Within r2SCAN with a full core hole, an O atom (neighbours Ga at 1.83 Å (which has 4 O), Zn at 1.90 Å (3 O), In at 2.08 Å (6 O); 2.93 Å from the defect) at an O vacancy (charge 0; the missing O was bonded to 2 Ga and 2 Zn; nearest metals Ga at 1.5 Å, Ga at 1.6 Å, Zn at 2.5 Å, Zn at 3.3 Å and Zn at 3.6 Å) in InGaZnO4 in a low-density amorphous state at 5.24 g/cm³ (1 eV line broadening, absolute energy scale set by the measured peak of ZnO) (remark: not checked against measurements; a learned potential made the glass) is found to have an O K-edge absorption intensity at the top of peak 1 of 2 (as a cross section) of 0.85 Mb and an O K-edge absorption cross section at the 2nd of 2 peaks of 1.00 Mb.

Within r2SCAN with a full core hole, an O atom (neighbours Ga at 1.83 Å (which has 4 O), Ga at 1.84 Å (4 O), Zn at 2.06 Å (4 O)) in amorphous phase of In-Ga-Zn-O with 2:3:1 cation stoichiometry (defect-free, melt-quenched sample 1, broadened by 1 eV, energy scale aligned to the experimental peak of ZnO) (remark: not checked against measurements; a learned potential made the glass) is found to have an O K-edge absorption intensity at the top of peak 1 of 2 (as a cross section) of 1.23 Mb and an O K-edge absorption cross section at the 2nd of 2 peaks of 1.11 Mb.

An O atom (neighbours Zn at 1.94 Å (which has 5 O), Zn at 1.95 Å (4 O), Zn at 1.98 Å (4 O), Ga at 2.24 Å (5 O)) in amorphous phase of In-Ga-Zn-O with 2:1:3 cation stoichiometry (defect-free, melt-quenched sample 5, broadened by 1 eV, energy scale aligned to the experimental peak of ZnO) was studied in r2SCAN with a full core hole (remark: not checked against measurements; a learned potential made the glass), where its O K-edge absorption intensity at the top of peak 1 of 2 (as a cross section) equals 1.35 Mb and its O K-edge absorption cross section at the 2nd of 2 peaks equals 0.55 Mb.

An O atom (neighbours Ga at 1.91 Å (which has 5 O), In at 2.14 Å (5 O), In at 2.16 Å (5 O)) in amorphous In-Ga oxide (In:Ga = 1:2) (defect-free, quenched sample 5, 1 eV broadening, energy scale calibrated to ZnO's measured peak) was studied in r2SCAN with half a core hole (remark: not checked against measurements; a learned potential made the glass), where its O K-edge absorption intensity at the top of peak 1 of 3 (as a cross section) equals 0.97 Mb, its O K-edge absorption cross section at the 2nd of 3 peaks equals 1.04 Mb and its O K-edge absorption cross section at the 3rd of 3 peaks equals 0.72 Mb.

An O atom (neighbours Zn at 1.88 Å (which has 4 O), Zn at 1.94 Å (4 O), Zn at 2.02 Å (4 O), In at 2.15 Å (6 O)) in In-Zn-O in the amorphous phase (In:Zn at. ratio 1:5) (defect-free, melt-quenched sample 4, broadened by 1 eV, energy scale aligned to the experimental peak of ZnO) was studied in r2SCAN with half a core hole (remark: not checked against measurements; a learned potential made the glass), where its O K-edge absorption intensity at the top of peak 1 of 2 (as a cross section) equals 0.78 Mb and its O K-edge absorption cross section at the 2nd of 2 peaks equals 1.43 Mb.

An O atom (neighbours Ga at 1.98 Å (which has 5 O), Zn at 2.00 Å (4 O), In at 2.10 Å (5 O), Zn at 2.13 Å (5 O)) in amorphous In-Ga-Zn oxide (In:Ga:Zn = 2:1:2) (defect-free, quenched sample 6, 1 eV broadening, energy scale calibrated to ZnO's measured peak) was studied in r2SCAN with half a core hole (remark: not checked against measurements; a learned potential made the glass), where its O K-edge absorption intensity at the top of peak 1 of 2 (as a cross section) equals 1.16 Mb and its O K-edge absorption cross section at the 2nd of 2 peaks equals 0.78 Mb.

Within r2SCAN with a full core hole, an O atom (neighbours Zn at 2.03 Å (which has 4 O), Zn at 2.08 Å (4 O), In at 2.09 Å (5 O), In at 2.17 Å (5 O); 3.36 Å from the defect) at an O vacancy (charge +2; the missing O was bonded to 3 In; nearest metals In at 2.0 Å, In at 2.3 Å, Zn at 3.3 Å, In at 3.3 Å and In at 3.6 Å) in In-Zn-O in the amorphous phase (In:Zn at. ratio 2:1) (1 eV line broadening, absolute energy scale set by the measured peak of ZnO) (remark: not checked against measurements; a learned potential made the glass; the structure isn't a minimum in HSE06; includes a lasting rearrangement of the glass) is found to have an O K-edge absorption intensity at the top of peak 1 of 5 (as a cross section) of 0.94 Mb, an O K-edge absorption cross section at the 2nd of 5 peaks of 0.76 Mb, an O K-edge absorption cross section at the 3rd of 5 peaks of 0.72 Mb, a maximum cross-section of the 4th of 5 peaks in the O K-edge absorption spectrum of 0.39 Mb and a maximum cross-section of the 5th of 5 peaks in the O K-edge absorption spectrum of 0.40 Mb.

Within r2SCAN with a full core hole, an O atom (neighbours Zn at 1.98 Å (which has 5 O), Zn at 2.03 Å (4 O), In at 2.18 Å (6 O), In at 2.25 Å (6 O)) in amorphous phase of In-Ga-Zn-O with 5:1:6 cation stoichiometry (defect-free, melt-quenched sample 7, broadened by 1 eV, energy scale aligned to the experimental peak of ZnO) (remark: not checked against measurements; a learned potential made the glass) is found to have an O K-edge absorption intensity at the top of peak 1 of 3 (as a cross section) of 1.17 Mb, an O K-edge absorption cross section at the 2nd of 3 peaks of 0.88 Mb and an O K-edge absorption cross section at the 3rd of 3 peaks of 0.47 Mb.